Simulation summary

Within transition-state theory on HSE06-D3(BJ)//r2SCAN+rVV10 (no better than guessing on published processes), the initial uptake of tricarbonyl(trimethylenemethane)ruthenium after the inhibitor butylphosphonic acid (100 Pa; a full layer wherever it stays) on amorphous WO3 with 4.1 OH per nm² (a model of tungsten's native oxide) versus amorphous SiO2 with 4.1 OH per nm² (precursor at 10 Pa) (remark: r2SCAN+rVV10 missed its lab check on sticking probabilities; first steps on ideal surfaces, not a film's selectivity; one patch of a glass that a learned potential made; the limits are for a further step that takes 1 s or no time; the reference surface relaxed to a lower form; the slab has a lower form; this approach missed its lab check on selectivity; uptake on SiO2 may be too high; uptake on oxidised W is rough) is found to have a lower limit of log10 of the uptake rate on oxidised W over that on SiO2 (150 °C) of 14.3, a lower limit of log10 of the uptake rate on oxidised W over that on SiO2 (250 °C) of 9.2, a lower limit of log10 of the uptake rate on oxidised W over that on SiO2 (350 °C) of 5.8, a upper limit of log10 of the uptake rate on oxidised W over that on SiO2 (150 °C) of 17.1, a upper limit of log10 of the uptake rate on oxidised W over that on SiO2 (250 °C) of 14.0 and a upper limit of log10 of the uptake rate on oxidised W over that on SiO2 (350 °C) of 11.8.